* orthorhombic CrNiB3 (space group Cmcm): DFT-r2SCAN field gradient Vzz (Cr) 1.68 ×10²¹ V/m², field gradient's asymmetry (Cr) 0.77, quadrupole coupling size (Cr) 6.08 MHz, highest NQR line (Cr) 3.33 MHz, field gradient Vzz (Ni) 3.48 ×10²¹ V/m², field gradient's asymmetry (Ni) 0.51
* tetragonal YCu8Al4 (space group I4/mmm): DFT-r2SCAN field gradient Vzz (Y) 2.25 ×10²¹ V/m², field gradient's asymmetry (Y) 0.00, field gradient Vzz (Al) -1.05 ×10²¹ V/m², field gradient's asymmetry (Al) 0.34, quadrupole coupling size (Al) 3.72 MHz, highest NQR line (Al) 1.09 MHz
* BaPt4Ga6 (space group P-6m2): DFT-r2SCAN field gradient Vzz (Ba) -7.34 ×10²¹ V/m², field gradient's asymmetry (Ba) 0.00, quadrupole coupling size (Ba) 41.9 MHz, highest NQR line (Ba) 21.0 MHz
* tetragonal Sr2ZnGa3Ge4 (space group P-4m2): DFT-r2SCAN field gradient Vzz (Sr) 0.05 ×10²¹ V/m², field gradient's asymmetry (Sr) 0.19, quadrupole coupling size (Sr) 0.365 MHz, highest NQR line (Sr) 0.061 MHz, field gradient Vzz (Zn) -0.67 ×10²¹ V/m², field gradient's asymmetry (Zn) 0.00